formula & symmetry & functional & result \\
\hline
InAlCl4 & Pnma & HSEsol & calculated minimum direct band gap 4.81 eV; bandgap calculated with spin–orbit coupling (SOC) 4.72 eV; ρ 2.69 g/cm3; decomposition energy ΔEd (compound minus competing phases) 5 meV per atom \\
Cs2Cu2MgI6 & P2_1/m, No. 11 & HSE06 & calculated minimum direct band gap 3.26 eV; bandgap calculated with spin–orbit coupling (SOC) 3.16 eV \\